amorphous SiO2 with 4.1 OH per nm², N atom (in C16H41HfN4; bonded to 2 C and Hf; N-C 1.45 to 1.46 Å, N-Hf 2.08 Å; one of 2 alike) of reacted Hf(NEt2)4 (turned into C16H41HfN4 (with H from the slab, on O)), coverage 0.34 per nm² by r2SCAN ΔSCF on r2SCAN+rVV10 geometries (remark: not checked against measurements; one small patch, and a learned potential made the glass; the surface is metastable, as it has a lower form; other products may be lower) -> core-level N 1s binding-energy shift (relative to N bonded to 2 C and Hf in gaseous Hf(NEt2)4) -0.12 eV, initial-state part of the N 1s shift (relative to N bonded to 2 C and Hf in gaseous Hf(NEt2)4) 0.30 eV, final-state (screening) part of the N 1s shift (relative to N bonded to 2 C and Hf in gaseous Hf(NEt2)4) -0.42 eV
beta-Si3N4, C_Si–C_Si pair, charge -2, atom: N with 2 C at 1.45 Å and 1 Si at 1.79 Å, 1.5 Å from the defect by HSE06 ΔSCF on r2SCAN geometries (remark: such values missed their lab check) -> N 1s XPS chemical shift vs. the equivalent site in the defect-free crystal -0.12 eV, N 1s core-level shift with respect to the site-averaged pristine bulk value -0.02 eV